Crystal & Symmetry & Case & Theory & Remark & Result \\
\hline
In$_{2}$GaAl$_{3}$As$_{6}$ & Cm, monoclinic & +2% equibiaxial strain in (010) & SevenNet-l3i5 (machine-learned potential) & - & energy relative to the unstrained cell 6.927 meV/atom; mean in-plane stress, positive in tension 2.146 GPa \\
Al$_{2}$GaP$_{3}$ & Cc, monoclinic & +3% equibiaxial strain in (001) & DFT (PBEsol) & - & energy relative to the unstrained cell 20.31 meV/atom; mean in-plane stress, positive in tension 5.175 GPa \\
C & - & nanosheet, biaxial strain ε$_{∥}$ = -1.5% & PET-MAD-S 1.6 (machine-learned potential) & - & energy relative to the unstrained cell 14.01 meV/atom; mean in-plane stress, positive in tension -6.535 N/m \\
Ni3Cu2Al5 & P4/mmm & +1.5% uniaxial strain along [110] & DFT (PBE) & doubtful & energy relative to the unstrained cell 1.467 meV/atom \\
In4P3N & P-43m & -1.6% biaxial strain in the (001) plane & MACE-MPA-0 (machine-learned potential) & - & energy relative to the unstrained cell 3.735 meV/atom; mean in-plane stress, positive in tension -1.549 GPa \\
KNaZn2F6 & Fm-3m & +1.5% uniaxial strain along [001] & PW91 & - & energy relative to the unstrained cell 1.193 meV/atom; uniaxial stress, positive in tension 1.759 GPa \\
MnCoW$_{2}$O$_{8}$ & P2, monoclinic & ε_[001] = -0.75%, uniaxial & CHGNet 0.3.0 (machine-learned potential) & - & energy relative to the unstrained cell 0.246 meV/atom; uniaxial stress, positive in tension -0.864 GPa \\
Sn3Si4Ge7 & R3m & +1.6% biaxial strain in the (0001) plane & DFT (PBE) & - & energy relative to the unstrained cell 5.076 meV/atom; mean in-plane stress, positive in tension 2.041 GPa \\
GeSb$_{2}$Te$_{4}$ & R-3m, rhombohedral & +0.5% equibiaxial strain in (10-10) & DFT (PBE) & - & energy relative to the unstrained cell 0.252 meV/atom; mean in-plane stress, positive in tension 0.323 GPa \\
Ga$_{3}$P$_{2}$As & Imm2, orthorhombic & ε_[001] = +2.4%, uniaxial & PET-OMAD-S+D3(BJ) (machine-learned potential) & - & energy relative to the unstrained cell 2.877 meV/atom; uniaxial stress, positive in tension 1.977 GPa \\
hexagonal MoP & - & ε_[11-20] = +1.6%, uniaxial & PET-MAD-S 1.6 (machine-learned potential) & - & energy relative to the unstrained cell 3.327 meV/atom; uniaxial stress, positive in tension 4.681 GPa \\
Hf3S4Se2 & P-3m1 & -1% biaxial strain in the (0001) plane & DFT (LDA) & - & energy relative to the unstrained cell 2.436 meV/atom; mean in-plane stress, positive in tension -1.687 GPa \\
Cu2InGaO4 & P-3m1 & +2.4% uniaxial strain along [1-100], other dimensions held & MACE-MPA-0 (machine-learned potential) & - & energy relative to the unstrained cell 3.928 meV/atom; uniaxial stress, positive in tension 3.894 GPa \\
GaTe & - & nanosheet, in-plane uniaxial ε = +3%, ⊥ shortest lattice translation & DFT (r2SCAN) & - & energy relative to the unstrained cell 5.871 meV/atom; uniaxial stress, positive in tension 1.815 N/m \\
GeSi$_{2}$C$_{2}$Sn & Cm, monoclinic & +1.5% equibiaxial strain in (100) & PET-OMat-S (machine-learned potential) & - & energy relative to the unstrained cell 5.541 meV/atom; mean in-plane stress, positive in tension 3.755 GPa \\
BeO & P42/mnm & +2% biaxial strain in the (001) plane, other dimensions held & PET-OMat-S (machine-learned potential) & - & energy relative to the unstrained cell 8.196 meV/atom; mean in-plane stress, positive in tension 8.661 GPa \\